First-principles data

Calculations on Sn2PbBa3O9 [P-3m1, trigonal] with r²SCAN yield an electron density of states mass of 0.13 m_e, an effective density of conduction states at 300 K of 1.1e+18 per cm³, a distance to the next conduction band of 4.72 eV, a hole mass of 2.1 m_e, a hole density of states mass of 6.6 m_e and an effective density of valence states at 300 K of 4.3e+20 per cm³. With r2SCAN+rVV10, we obtain for UNa2Cs2Se4 [C2/m, monoclinic] an electron density of states mass of 11 m_e, an effective density of conduction states at 300 K of 9.2e+20 per cm³, a distance to the next conduction band of its spin of 0.10 eV, a hole density of states mass of 15 m_e, an effective density of valence states at 300 K of 1.4e+21 per cm³ and a distance to the next valence band of its spin of 0.00 eV. Calculations on CsLiZn2Cl6 [C2/c] with r2SCAN+rVV10 yield an electron density of states mass of 0.52 m_e, an effective density of conduction states at 300 K of 9.3e+18 per cm³, a distance to the next conduction band of 0.97 eV, a hole mass of 3.2 m_e, a hole density of states mass of 3.5 m_e and an effective density of valence states at 300 K of 1.7e+20 per cm³. Calculations on CuC4N10H10Br2 [P-1, triclinic] with r2SCAN+rVV10 yield an electron density of states mass of 9.5 m_e, an effective density of conduction states at 300 K of 7.4e+20 per cm³, a distance to the next conduction band of its spin of 2.03 eV, a distance to the conduction bottom of the other spin of 2.08 eV, a hole mass of 9.8 m_e and a hole density of states mass of 8.9 m_e.